DFT results

r²SCAN on HSE06 geometries predicts that the complex formed by Hf incorporated on the Al sublattice and Li incorporated on the Al sublattice in AlN (charge +1, spin 1, about Cs symmetry, nucleus: N with 2 Al at 1.85 Å, 1 Li at 1.98 Å and 1 Hf at 1.99 Å, 3.22 Å from the atom with the most spin) has a ¹⁴N nuclear quadrupole coupling constant of -1.08 MHz and a local spin population from Voronoi analysis of 0.082 electrons.
PBEsol on HSE06 geometries gives B on N's site next to Si on B's site in h-BN in P63/mmc (at the measured lattice, charge 0, spin 1/2, about Cs symmetry, nucleus: N with 3 B at 1.43 to 1.46 Å, 2.54 Å from the atom with the most spin, mean of 2 alike) (remark: the sign means little, as η is near 1) a ¹⁴N nuclear quadrupole coupling constant of 0.64 MHz.
DFT-HSE06 predicts that the complex formed by As incorporated on the N sublattice and H at an interstitial site in GaN (charge 0, spin 1/2, about Cs symmetry, nucleus: N with 4 Ga at 1.90 to 1.96 Å, 1.96 Å from the atom with the most spin, mean of 2 alike) (remark: this charge is never the stable one; the sign means little, as η is near 1) has a ¹⁴N nuclear quadrupole coupling constant of 0.87 MHz and an asymmetry parameter of the electric-field-gradient (EFG) tensor of 0.95.